Simulation summary

With DFT-r2SCAN, we obtain for orthorhombic Ca2PF [Pmmn, No. 59] an electrons per atom (filled shells, P 3p) of 5.0, a band centre from the valence band top (filled shells, P 3p) of -1.61 eV, an electrons per atom (filled shells, F 2p) of 5.8 and a band centre from the valence band top (filled shells, F 2p) of -7.44 eV.

With DFT-r2SCAN, we obtain for orthorhombic Sr2Pd3Au4 [Fmmm, No. 69] a colour CIELAB (L*) of 81, a colour CIELAB (a*) of -1, a colour CIELAB (b*) of 4 and a colour CIELAB (C*) of 5.